DFT results

In experiments on Sn (white tin, I41/amd), the work function is 4.4 eV. r2SCAN meta-GGA gives a (111)-oriented surface of face-centered cubic tin (8.2 Å film) a workfunction of 3.61 eV.
DFT (PBE) predicts that a (010)-oriented surface of orthorhombic IrRuGe2 (space group Pmn21) (11.8 Å film) has a workfunction of 4.77 eV.
Experiment gives In (I4/mmm) a work function of 4.09 eV (polycrystal, photoelectric effect). DFT (PBE) predicts that a (110)-oriented surface of bcc indium (10.5 Å film) has a workfunction of 3.73 eV.
PW91 predicts that a (001) thin film of manganese(II) oxide (about 11 Å thick, with Co for the outermost Mn) has a workfunction of 3.77 eV.
rev-vdW-DF2 predicts that a (11-20)-oriented surface of rhombohedral IrRu (space group R-3m) (4.0 Å film) has a workfunction of 4.95 eV.
DFT (PBEsol) predicts that a (11-20)-oriented surface of hexagonal molybdenum phosphide (space group P-6m2) (14.6 Å film) has a workfunction of 4.63 eV.
DFT (PBE) gives a (100)-oriented surface of FeB-type titanium monosilicide (13.1 Å film) a workfunction of 2.95 eV.
r2SCAN meta-GGA predicts that a two-dimensional (2D) nanosheet of 3R-MoSSe (4 layers) (remark: doubtful) has a workfunction of 3.65 eV.
DFT (PBEsol) gives a (010)-oriented surface of monoclinic Cu3Ni (space group C2/m) (6.3 Å film) a workfunction of 4.57 eV.
DFT (PBEsol) predicts that a (111) thin film of FeNi3 (about 8 Å thick, with Co for the outermost Ni) has a workfunction of 5.17 eV.
DFT-LDA predicts that a (100)-oriented surface of B11 CuTi (7.8 Å film) has a workfunction of 3.30 eV.
DFT (PBE) gives a (010)-oriented surface of orthorhombic VGeO4 (space group Cmmm) (12.9 Å film) a workfunction of 5.48 eV.
DFT-LDA predicts that a (010)-oriented surface of orthorhombic NiCoSi2 (space group Pmc21) (17.5 Å film) has a workfunction of 4.48 eV.
DFT-LDA predicts that a (100)-oriented surface of monoclinic Co3PtPd2O6 (space group C2/m) (6.3 Å film) has a workfunction of 5.68 eV.
RPBE predicts that a (10-10)-oriented surface of D019 Co3Mo (8.8 Å film) has a workfunction of 4.04 eV.
DFT-LDA gives a two-dimensional (2D) nanosheet of hexagonal MoSeTe (space group P63mc) (4 layers) (remark: doubtful) a workfunction of 3.63 eV.